Relaxed structures from a DFT study of interstitial O near the interface of monoclinic HfO2(001) on amorphous SiO2

They can include metastable forms and reference structures, such as a clean host or a free molecule. Learned potentials proposed many of the starting structures, and made any amorphous part.

A periodic cell (Hf50O179Si39, charge +1, net moment 1 μB), relaxed in r2SCAN:
268
Lattice="11.4649 0 0 0.1224 11.5557 0 0 0 26.6217" pbc="T T T"
O 10.512 1.788 0.137
O 0.541 4.116 0.073
O 2.901 8.649 0.102
O 7.954 8.796 0.069
O 3.442 11.328 0.105
O 1.197 6.76 0.216
O 6.088 4.17 0.332
O 9.698 5.54 0.436
O 2.791 2.304 0.519
O 0.616 9.333 0.558
O 7.461 0.191 0.662
O 5.478 7.004 0.721
Hf 5.679 11.39 0.698
Hf 3.573 6.778 0.929
Hf 10.006 9.053 0.978
Hf 0.785 2.227 1.227
Hf 7.723 4.436 1.229
Hf 9.115 0.789 1.426
Hf 4.699 3.174 1.409
Hf 0.211 5.597 1.598
Hf 2.42 10.098 1.565
Hf 6.838 7.972 1.655
O 1.206 0.32 1.803
O 3.592 4.903 1.776
O 8.202 2.609 1.871
O 5.855 9.698 1.894
O 10.607 7.331 1.952
O 5.453 1.42 2.391
O 7.753 6.139 2.446
O 10.144 10.682 2.408
O 0.931 3.764 2.56
O 3.287 8.338 2.583
O 8.619 8.662 2.716
O 10.81 1.749 2.751
O 3.87 10.945 2.8
O 6.245 3.991 2.863
O 1.671 6.273 2.86
O 10.313 5.091 3.173
O 8.153 0.53 3.332
O 3.532 2.836 3.259
O 1.261 9.737 3.309
O 5.893 7.551 3.484
Hf 7.134 2.272 3.701
Hf 2.626 4.603 3.715
Hf 9.487 6.947 3.682
Hf 4.845 9.32 3.75
Hf 0.335 11.554 3.663
Hf 3.976 1.032 4.041
Hf 10.856 3.349 4.147
Hf 1.779 7.933 4.147
Hf 8.668 10.276 4.109
Hf 6.319 5.663 4.16
O 1.938 0.772 4.429
O 8.856 3.035 4.513
O 4.322 5.381 4.494
O 11.22 7.554 4.549
O 6.655 10.009 4.471
O 5.857 1.28 5.065
O 1.304 3.616 5.118
O 8.222 5.908 5.108
O 10.553 10.527 5.064
O 3.655 8.227 5.18
O 11.144 1.455 5.343
O 6.6 3.756 5.407
O 2.061 6.058 5.437
O 8.939 8.361 5.37
O 4.366 10.693 5.37
O 3.594 2.022 5.933
O 10.496 4.388 5.957
O 1.37 8.93 5.975
O 8.282 11.26 5.959
O 5.962 6.564 6.064
Hf 1.591 1.719 6.286
Hf 8.479 4.044 6.344
Hf 10.841 8.604 6.336
Hf 6.278 10.941 6.303
Hf 3.936 6.337 6.376
Hf 9.904 0.403 6.709
Hf 5.326 2.722 6.72
Hf 0.77 5.043 6.785
Hf 7.701 7.328 6.779
Hf 3.119 9.635 6.761
O 8.973 2.227 7.138
O 4.36 4.506 7.148
O 6.693 9.09 7.104
O 2.123 11.412 7.053
O 11.312 6.838 7.24
O 6.219 1.027 7.678
O 1.654 3.339 7.725
O 10.889 10.259 7.664
O 8.572 5.641 7.78
O 4.001 7.928 7.789
O 0.099 1.283 7.955
O 7.015 3.614 8.009
O 9.349 8.188 8.02
O 4.78 10.502 7.953
O 2.442 5.898 8.057
O 8.848 0.086 8.534
O 4.295 2.413 8.565
O 11.156 4.694 8.65
O 2.043 9.29 8.607
O 6.668 7.021 8.711
Hf 7.917 1.865 8.908
Hf 5.672 8.787 8.945
Hf 1.083 11.106 8.878
Hf 3.327 4.173 8.963
Hf 10.23 6.508 9.063
Hf 4.713 0.579 9.294
Hf 9.384 9.823 9.342
Hf 0.158 2.87 9.372
Hf 7.101 5.187 9.436
Hf 2.486 7.49 9.437
O 2.71 0.246 9.662
O 7.393 9.566 9.698
O 9.639 2.433 9.891
O 5.077 4.889 9.873
O 0.511 7.113 9.941
O 11.274 10.094 10.236
O 6.596 0.835 10.269
O 2.045 3.114 10.304
O 8.965 5.384 10.422
O 4.398 7.718 10.433
O 0.462 0.966 10.539
O 7.332 3.289 10.547
O 5.153 10.211 10.529
O 2.786 5.571 10.654
O 9.636 7.947 10.699
O 4.325 1.573 11.108
O 8.977 10.966 11.127
O 2.1 8.774 11.193
O 11.282 3.795 11.306
Hf 2.32 1.154 11.528
O 6.701 6.082 11.539
Hf 9.223 3.633 11.607
Hf 4.708 5.903 11.643
Hf 7.081 10.483 11.585
Hf 11.478 8.354 11.691
Hf 10.612 0.033 11.848
Hf 6.137 2.199 11.803
Hf 1.617 4.478 11.991
Hf 3.966 9.439 11.963
O 7.471 8.748 12.33
O 3.004 11.054 12.312
Hf 8.38 7.034 12.354
O 4.969 3.83 12.515
O 1.542 7.26 12.615
O 9.64 1.671 12.829
O 10.944 9.9 12.752
O 7.215 0.684 12.89
O 2.534 2.832 12.876
O 0.718 0.664 13.141
O 7.613 3.094 13.059
O 9.429 4.939 13.098
O 10.456 7.151 13.125
O 4.123 7.706 13.086
O 5.476 10.499 13.102
O 3.221 5.448 13.23
O 0.6 5.093 13.549
O 4.773 1.551 13.648
Si 3.997 3.033 13.577
Si 8.244 1.726 13.675
Si 2.78 6.953 13.653
Si 10.621 5.689 13.91
Si 5.056 0.013 14.289
O 8.078 6.93 14.327
O 1.602 9.847 14.286
Si 0.851 11.317 14.483
O 3.859 3.528 15.057
O 2.338 7.433 15.13
O 3.955 10.957 15.105
O 10.817 11.071 15.099
O 8.199 1.698 15.293
O 6.168 0.229 15.418
O 10.506 5.453 15.504
O 8.953 9.139 15.489
Si 1.594 8.823 15.559
O 1.584 0.469 15.686
Si 8.22 7.69 15.731
O 11.498 8.636 15.904
Si 10.339 9.787 15.99
Si 6.891 1.396 16.264
Si 2.917 11.139 16.325
O 5.981 2.744 16.414
O 6.761 7.881 16.37
Si 4.599 3.61 16.487
O 4.776 5.194 16.73
O 2.383 9.644 16.727
O 9.029 6.91 16.926
Si 10.28 5.899 17.049
O 3.536 3.013 17.531
O 10.202 10.282 17.502
O 3.469 0.358 17.554
O 0.131 6.66 17.597
O 4.57 7.745 17.615
O 7.207 0.805 17.729
Si 6.09 8.33 17.758
Si 4.182 6.186 17.88
O 6.354 9.912 17.86
O 2.599 6.032 18.039
O 10.049 4.698 18.152
Si 3.109 1.716 18.382
O 1.531 1.702 18.684
Si 7.045 11.088 18.733
Si 1.213 6.407 18.763
O 6.651 7.673 19.145
Si 10.077 10.579 19.073
O 4.921 5.68 19.222
O 10.767 0.373 19.409
O 8.483 10.701 19.392
Si 10.727 4.393 19.632
O 1.391 7.735 19.647
O 4.016 1.758 19.698
O 0.673 5.192 19.683
Si 0.397 1.478 19.827
O 11.025 2.845 19.936
O 10.781 9.386 19.919
O 5.944 11.371 19.876
Si 6.12 6.412 20.011
O 7.341 5.393 20.236
Si 0.768 8.94 20.501
O 1.844 10.163 20.456
Si 4.846 0.804 20.697
O 9.788 4.888 20.855
O 1.186 1.036 21.194
O 5.893 1.714 21.51
Si 8.317 5.03 21.475
O 5.471 6.8 21.455
O 3.691 0.037 21.572
Si 2.209 11.281 21.589
O 5.236 4.174 22.001
O 7.775 3.63 22.145
O 0.596 8.501 22.057
Si 6.288 3 22.383
O 8.269 6.278 22.54
Si 5.049 5.687 22.557
O 1.724 10.657 23.028
O 3.561 5.81 23.114
Si 0.768 9.371 23.408
O 6.045 5.851 23.827
O 6.112 2.452 23.91
Si 7.404 6.695 23.863
O 10.779 9.835 23.92
O 7.063 8.242 24.16
O 10.129 0.713 24.336
O 11.192 3.012 24.449
O 1.765 4.561 24.382
O 8.28 10.434 24.505
O 3.566 1.428 24.599
Si 3.252 5.131 24.561
O 1.362 8.463 24.609
O 10.86 5.601 24.698
Si 9.814 10.772 24.795
Si 4.86 2.412 24.912
O 4.214 3.88 24.936
Si 0.357 4.361 25.073
O 8.272 6.206 25.136
Si 11.082 1.624 25.219
Si 7.266 9.422 25.271
Si 9.793 6.407 25.574
O 1.137 1.103 25.668
O 3.444 6.19 25.71
O 5.939 10.195 25.73
O 10.272 7.872 25.913
Si 2.772 1.1 25.976
Si 1.389 8.248 26.203
O 5.247 1.809 26.392
O 9.984 10.761 26.416
O 9.32 4.176 26.577

A periodic cell (Hf50O179Si39, net moment 2 μB), relaxed in r2SCAN:
268
Lattice="11.4649 0 0 0.1224 11.5557 0 0 0 26.6217" pbc="T T T"
O 10.48 1.845 0.122
O 0.537 4.085 0.061
O 2.876 8.645 0.099
O 7.938 8.835 0.116
O 3.449 11.326 0.111
O 1.17 6.742 0.214
O 6.056 4.306 0.34
O 2.772 2.293 0.532
O 0.589 9.326 0.521
O 7.441 0.262 0.633
O 9.685 5.362 0.556
Hf 5.673 11.394 0.705
O 5.431 7.037 0.753
Hf 3.528 6.778 0.962
Hf 9.997 9.023 0.991
Hf 0.765 2.233 1.238
Hf 7.819 4.457 1.196
Hf 9.119 0.778 1.411
Hf 4.672 3.16 1.43
Hf 0.137 5.59 1.595
Hf 2.401 10.094 1.565
Hf 6.825 7.969 1.676
O 1.189 0.317 1.79
O 8.306 2.673 1.848
O 3.599 4.891 1.769
O 5.864 9.726 1.901
O 10.651 7.376 2.023
O 5.45 1.428 2.38
O 7.757 6.162 2.444
O 10.13 10.691 2.41
O 0.908 3.774 2.556
O 3.282 8.352 2.577
O 8.612 8.672 2.73
O 10.807 1.746 2.753
O 6.281 4.002 2.808
O 1.683 6.274 2.834
O 3.855 10.954 2.792
O 3.526 2.839 3.242
O 10.323 5.114 3.236
O 8.129 0.549 3.295
O 1.24 9.734 3.285
O 5.886 7.566 3.494
Hf 0.207 0.001 3.669
Hf 7.137 2.294 3.7
Hf 2.611 4.62 3.719
Hf 9.488 6.97 3.712
Hf 4.838 9.338 3.755
Hf 3.968 1.035 4.051
Hf 1.767 7.932 4.142
Hf 8.662 10.297 4.109
Hf 10.855 3.354 4.168
Hf 6.322 5.671 4.159
O 1.933 0.776 4.424
O 8.852 3.031 4.517
O 4.323 5.378 4.481
O 6.651 10.018 4.472
O 11.225 7.544 4.58
O 5.861 1.306 5.048
O 1.306 3.629 5.114
O 8.218 5.917 5.114
O 10.544 10.545 5.057
O 3.647 8.24 5.167
O 11.146 1.464 5.349
O 6.597 3.772 5.388
O 2.065 6.068 5.426
O 8.945 8.377 5.382
O 4.37 10.717 5.358
O 3.591 2.038 5.918
O 1.36 8.965 5.934
O 8.276 11.291 5.941
O 10.494 4.378 5.973
O 5.958 6.579 6.052
Hf 1.587 1.728 6.301
Hf 6.277 10.95 6.311
Hf 8.475 4.048 6.357
Hf 3.933 6.346 6.385
Hf 10.846 8.608 6.354
Hf 9.902 0.408 6.721
Hf 5.316 2.739 6.728
Hf 0.773 5.055 6.802
Hf 7.696 7.334 6.793
Hf 3.106 9.642 6.755
O 8.967 2.229 7.141
O 4.365 4.523 7.149
O 6.712 9.111 7.109
O 2.137 11.436 7.052
O 11.318 6.848 7.249
O 6.21 1.038 7.669
O 1.651 3.343 7.724
O 10.879 10.267 7.655
O 8.575 5.643 7.778
O 4.005 7.944 7.776
O 4.78 10.509 7.943
O 0.098 1.281 7.961
O 7.013 3.618 8.004
O 9.349 8.183 8.042
O 2.445 5.907 8.054
O 8.825 0.073 8.532
O 2.007 9.287 8.52
O 4.278 2.421 8.553
O 11.153 4.698 8.637
O 6.663 7.021 8.692
Hf 7.91 1.864 8.916
Hf 1.087 11.102 8.889
Hf 3.321 4.199 8.989
Hf 5.665 8.795 8.954
Hf 10.229 6.506 9.082
Hf 4.703 0.586 9.297
Hf 0.16 2.884 9.386
Hf 7.099 5.196 9.448
Hf 9.38 9.821 9.366
Hf 2.494 7.543 9.466
O 2.705 0.239 9.68
O 7.391 9.523 9.735
O 9.636 2.428 9.881
O 5.094 4.88 9.873
O 0.528 7.092 9.932
O 11.26 10.114 10.214
O 6.591 0.826 10.263
O 2.024 3.162 10.315
O 8.964 5.371 10.417
O 4.429 7.72 10.405
O 7.331 3.281 10.547
O 5.135 10.219 10.524
O 0.459 0.979 10.555
O 2.829 5.589 10.651
O 9.688 7.909 10.738
O 4.317 1.603 11.086
O 2.111 8.832 11.12
O 8.967 10.945 11.146
O 11.253 3.855 11.275
Hf 2.312 1.195 11.542
O 6.714 6.103 11.534
Hf 9.214 3.614 11.607
Hf 4.708 5.906 11.646
Hf 7.059 10.445 11.614
Hf 0.115 8.242 11.722
Hf 6.131 2.18 11.807
Hf 10.749 11.524 11.842
Hf 3.854 9.454 11.914
Hf 1.555 4.578 12.048
Hf 8.416 7.016 12.387
O 7.528 8.745 12.382
O 3.028 11.132 12.37
O 5.005 3.837 12.501
O 1.464 6.868 12.581
O 10.999 9.825 12.722
O 9.639 1.644 12.809
O 7.21 0.654 12.891
O 2.536 2.874 12.859
O 4.007 7.704 13.022
O 7.606 3.06 13.063
O 9.358 4.921 13.111
O 5.463 10.488 13.097
O 0.698 0.649 13.151
O 10.488 7.058 13.18
O 3.287 5.383 13.288
O 4.772 1.573 13.624
Si 3.994 3.08 13.556
Si 2.713 6.875 13.606
Si 8.249 1.692 13.661
O 0.482 4.771 13.676
Si 10.592 5.574 13.956
Si 5.031 0.023 14.255
O 1.594 9.811 14.273
O 8.088 6.922 14.37
Si 0.835 11.284 14.471
O 3.88 3.506 15.065
O 2.285 7.391 15.084
O 3.932 10.988 15.094
O 10.789 11.036 15.06
O 8.201 1.662 15.284
O 6.136 0.229 15.404
Si 1.586 8.785 15.544
O 8.934 9.14 15.544
O 10.413 5.39 15.559
O 1.536 0.408 15.713
Si 8.229 7.675 15.771
O 11.495 8.637 15.939
Si 10.333 9.785 16.001
Si 6.887 1.373 16.246
Si 2.901 11.101 16.317
O 5.994 2.728 16.436
O 6.765 7.834 16.415
Si 4.601 3.575 16.495
O 2.413 9.586 16.702
O 4.781 5.151 16.783
O 9.057 6.939 16.989
Si 10.27 5.879 17.092
O 3.524 2.963 17.521
O 10.225 10.334 17.502
O 3.426 0.307 17.573
O 0.178 6.584 17.581
O 7.204 0.776 17.714
O 4.575 7.705 17.667
Si 6.089 8.308 17.787
Si 4.213 6.141 17.939
O 6.331 9.894 17.859
O 2.635 5.977 18.139
O 10.018 4.721 18.243
Si 3.076 1.679 18.374
O 1.499 1.686 18.69
Si 7.031 11.071 18.721
Si 1.223 6.38 18.79
Si 10.064 10.585 19.075
O 6.666 7.694 19.189
O 4.995 5.656 19.268
O 8.467 10.679 19.385
O 10.735 0.378 19.464
O 1.373 7.735 19.639
O 3.972 1.726 19.699
Si 10.72 4.399 19.704
O 0.662 5.203 19.746
Si 0.385 1.473 19.853
O 10.767 9.381 19.908
O 5.931 11.358 19.869
O 11.028 2.846 19.98
Si 6.16 6.433 20.067
O 7.403 5.456 20.339
Si 0.749 8.934 20.497
O 1.831 10.153 20.463
Si 4.829 0.788 20.686
O 9.811 4.863 20.964
O 1.189 1.025 21.212
O 5.875 1.729 21.463
O 5.486 6.826 21.499
O 3.689 0.015 21.583
Si 8.339 5.015 21.581
Si 2.205 11.263 21.601
O 5.225 4.196 21.991
O 0.563 8.498 22.052
O 7.752 3.6 22.175
Si 6.25 2.996 22.37
Si 5.044 5.7 22.578
O 8.306 6.197 22.717
O 1.716 10.63 23.036
O 3.55 5.843 23.114
Si 0.75 9.347 23.416
O 6.02 2.421 23.872
O 6.011 5.818 23.874
Si 7.393 6.612 24.008
O 10.776 9.82 23.96
O 10.115 0.705 24.343
O 7.093 8.174 24.259
O 11.231 2.988 24.426
O 1.703 4.678 24.358
O 8.275 10.409 24.509
O 3.527 1.419 24.62
Si 3.214 5.175 24.561
O 1.34 8.415 24.599
O 10.712 5.511 24.765
Si 9.802 10.767 24.814
Si 4.803 2.427 24.907
O 4.139 3.887 24.915
Si 0.329 4.361 25.073
Si 11.073 1.619 25.22
O 8.154 6.076 25.344
Si 7.265 9.414 25.306
O 1.111 1.07 25.689
O 3.439 6.208 25.724
O 5.934 10.201 25.731
Si 9.708 6.246 25.789
O 7.81 3.575 25.873
Si 2.742 1.087 25.997
O 10.166 7.758 25.998
Si 1.373 8.226 26.199
O 5.235 1.878 26.396
O 9.966 10.773 26.435

A periodic cell (Hf50O179Si39, charge -2), relaxed in r2SCAN:
268
Lattice="11.4649 0 0 0.1224 11.5557 0 0 0 26.6217" pbc="T T T"
O 10.943 1.567 0.148
O 0.532 4.108 0.136
O 2.844 8.633 0.07
O 7.939 8.793 0.11
O 3.472 11.271 0.08
O 2.62 2.212 0.201
O 1.146 6.755 0.212
O 6.125 4.234 0.381
O 9.747 5.414 0.532
O 0.582 9.353 0.539
Hf 8.041 4.122 0.56
O 7.46 0.173 0.749
O 5.378 7.072 0.74
Hf 5.69 11.377 0.747
Hf 3.487 6.79 0.973
Hf 9.959 9.139 0.991
Hf 9.051 1.168 1.24
Hf 0.955 2.301 1.346
Hf 4.797 3.245 1.455
Hf 2.401 10.107 1.547
Hf 0.107 5.647 1.633
Hf 6.827 7.886 1.683
O 3.558 4.888 1.769
O 1.288 0.356 1.854
O 5.858 9.68 1.907
O 10.601 7.432 2.011
O 8.27 2.909 2.107
O 10.13 10.795 2.335
O 5.43 1.438 2.421
O 7.729 6.179 2.53
O 0.858 3.884 2.616
O 3.26 8.389 2.565
O 8.579 8.753 2.722
O 10.811 1.826 2.753
O 1.702 6.322 2.838
O 3.865 10.965 2.785
O 5.984 3.942 3.009
O 3.273 2.752 3.088
O 8.129 0.667 3.277
O 10.319 5.188 3.295
O 1.208 9.755 3.269
O 5.823 7.557 3.493
Hf 0.15 0.029 3.608
Hf 2.594 4.626 3.698
Hf 9.412 7.006 3.685
Hf 4.839 9.347 3.731
Hf 7.106 2.371 3.762
Hf 3.925 1.065 4.01
Hf 8.633 10.424 4.006
Hf 6.323 5.662 4.129
Hf 1.733 7.977 4.132
Hf 10.809 3.406 4.175
O 1.899 0.747 4.467
O 4.279 5.395 4.508
O 6.636 10.07 4.457
O 8.843 3.05 4.627
O 11.198 7.589 4.574
O 10.493 10.574 5.025
O 5.798 1.332 5.087
O 1.27 3.652 5.133
O 8.197 5.927 5.164
O 3.613 8.261 5.167
O 11.117 1.489 5.357
O 2.024 6.099 5.444
O 8.907 8.386 5.387
O 4.347 10.73 5.361
O 6.594 3.799 5.467
O 3.549 2.142 5.865
O 1.331 9.021 5.935
O 8.246 11.363 5.914
O 10.481 4.418 6.018
O 5.932 6.62 6.046
Hf 1.558 1.752 6.27
Hf 10.807 8.637 6.315
Hf 6.259 10.989 6.282
Hf 8.469 4.084 6.396
Hf 3.915 6.372 6.359
Hf 9.873 0.437 6.694
Hf 5.279 2.76 6.724
Hf 3.086 9.672 6.733
Hf 0.758 5.089 6.795
Hf 7.672 7.357 6.772
O 6.693 9.145 7.113
O 2.149 11.482 7.085
O 8.971 2.26 7.197
O 4.353 4.558 7.179
O 11.293 6.886 7.259
O 10.857 10.308 7.64
O 6.19 1.074 7.688
O 1.63 3.38 7.745
O 8.557 5.689 7.823
O 3.982 7.983 7.776
O 4.763 10.543 7.949
O 0.082 1.311 7.969
O 7.001 3.647 8.048
O 2.425 5.942 8.07
O 9.325 8.219 8.05
O 8.786 0.086 8.526
O 1.981 9.315 8.521
O 4.227 2.428 8.55
O 11.13 4.729 8.667
O 6.621 7.04 8.702
Hf 7.893 1.886 8.919
Hf 5.647 8.822 8.933
Hf 1.071 11.133 8.872
Hf 3.294 4.224 8.978
Hf 10.212 6.539 9.072
Hf 4.689 0.606 9.293
Hf 9.361 9.854 9.343
Hf 0.146 2.909 9.377
Hf 2.474 7.577 9.444
Hf 7.082 5.226 9.45
O 2.695 0.238 9.711
O 7.378 9.532 9.748
O 9.624 2.437 9.909
O 5.074 4.893 9.892
O 0.513 7.129 9.937
O 11.235 10.135 10.209
O 6.57 0.838 10.279
O 2.005 3.175 10.334
O 8.937 5.4 10.449
O 4.399 7.739 10.409
O 5.122 10.234 10.528
O 0.448 0.999 10.561
O 7.316 3.3 10.569
O 2.801 5.603 10.657
O 9.672 7.92 10.758
O 4.304 1.63 11.098
O 2.086 8.871 11.126
O 8.95 10.969 11.149
O 11.239 3.881 11.289
Hf 2.302 1.211 11.54
Hf 9.2 3.636 11.602
Hf 4.687 5.934 11.631
O 6.689 6.139 11.554
Hf 7.049 10.453 11.608
Hf 0.101 8.265 11.714
Hf 6.12 2.196 11.809
Hf 10.735 11.542 11.828
Hf 3.828 9.481 11.905
Hf 1.547 4.588 12.04
Hf 8.41 7.029 12.375
O 7.538 8.765 12.405
O 3.03 11.165 12.408
O 4.998 3.851 12.517
O 1.448 6.9 12.586
O 10.997 9.852 12.729
O 9.633 1.651 12.819
O 7.196 0.665 12.9
O 2.527 2.89 12.878
O 3.985 7.749 13.035
O 7.597 3.071 13.081
O 9.347 4.933 13.119
O 5.456 10.493 13.103
O 0.682 0.666 13.159
O 10.477 7.077 13.199
O 3.28 5.413 13.287
O 4.763 1.584 13.648
Si 3.989 3.092 13.561
Si 2.7 6.901 13.601
Si 8.242 1.699 13.657
O 0.485 4.796 13.685
Si 10.586 5.585 13.95
Si 5.022 0.028 14.254
O 1.587 9.82 14.283
O 8.074 6.923 14.38
Si 0.824 11.291 14.466
O 3.89 3.532 15.073
O 2.279 7.399 15.093
O 3.932 10.995 15.112
O 10.784 11.039 15.074
O 8.205 1.655 15.286
O 6.132 0.219 15.408
Si 1.582 8.791 15.549
O 10.387 5.364 15.552
O 8.928 9.138 15.56
O 1.527 0.412 15.718
Si 8.23 7.667 15.777
O 11.493 8.637 15.951
Si 10.33 9.784 16.003
Si 6.895 1.359 16.24
Si 2.893 11.109 16.323
O 6.003 2.714 16.442
Si 4.619 3.572 16.497
O 6.777 7.825 16.454
O 2.406 9.593 16.711
O 4.827 5.141 16.809
O 9.068 6.933 16.995
Si 10.267 5.856 17.079
O 3.542 2.961 17.525
O 0.193 6.541 17.546
O 10.223 10.334 17.503
O 3.42 0.306 17.588
O 7.226 0.761 17.706
O 4.581 7.694 17.688
Si 6.095 8.298 17.82
O 6.334 9.886 17.892
Si 4.23 6.127 17.953
O 2.65 5.94 18.114
O 10.02 4.702 18.238
Si 3.099 1.683 18.392
O 1.521 1.706 18.708
Si 7.051 11.072 18.73
Si 1.235 6.349 18.756
Si 10.08 10.573 19.078
O 6.655 7.687 19.23
O 4.987 5.653 19.299
O 8.484 10.675 19.394
O 10.756 0.365 19.455
O 1.387 7.719 19.573
O 4.012 1.739 19.707
Si 10.726 4.385 19.699
O 0.674 5.182 19.723
Si 0.4 1.462 19.859
O 10.774 9.355 19.894
O 5.971 11.392 19.88
O 11.031 2.831 19.981
Si 6.158 6.416 20.106
O 7.411 5.443 20.341
O 1.828 10.137 20.393
Si 0.767 8.901 20.463
Si 4.844 0.786 20.711
O 9.821 4.863 20.951
O 1.204 0.995 21.204
O 5.497 6.791 21.544
O 3.816 11.521 21.531
O 5.855 1.687 21.57
Si 8.351 4.996 21.584
Si 2.212 11.215 21.563
O 5.266 4.163 22.006
O 0.613 8.422 22
O 7.787 3.565 22.15
Si 6.289 2.974 22.433
Si 5.064 5.652 22.624
O 8.314 6.17 22.72
O 1.746 10.538 22.961
O 3.571 5.786 23.148
Si 0.73 9.304 23.365
O 10.722 9.802 23.757
O 6.048 5.75 23.905
O 6.14 2.482 23.965
Si 7.421 6.561 24.043
O 10.137 0.68 24.293
O 7.104 8.109 24.301
O 1.715 4.648 24.397
O 8.247 10.361 24.424
O 3.712 1.288 24.532
O 11.374 2.879 24.506
Si 3.228 5.11 24.602
O 1.278 8.423 24.595
Si 9.785 10.735 24.697
O 10.745 5.439 24.757
O 4.151 3.814 24.91
Si 4.869 2.373 24.958
Si 0.358 4.29 25.137
O 1.244 0.643 25.193
Si 11.261 1.424 25.166
O 8.222 5.962 25.335
Si 7.275 9.396 25.315
O 3.452 6.154 25.748
O 5.957 10.199 25.735
Si 2.739 0.921 25.795
Si 9.793 6.277 25.76
O 10.199 7.796 25.93
Si 1.323 8.244 26.203
O 8.626 2.541 26.321
O 9.97 10.687 26.288
O 5.254 1.837 26.449
